Compound & Symmetry & System & Method & Result \\
\hline
Mo3Si & No. 223 & with the lattice vectors of Cr3Si & DFT (PBEsol) & average DOS within approximately ±0.2 eV of the Fermi level 0.392 states/eV per atom \\
Mo3Nb2VS12 & - & nanosheet, +3% in-plane biaxial strain & GFN1-xTB (tight binding) & average DOS within approximately ±0.2 eV of the Fermi level 0.926 states/eV per atom; elastic strain energy 14.64 meV per atom; mean normal membrane stress (tension positive) 2.325 N/m \\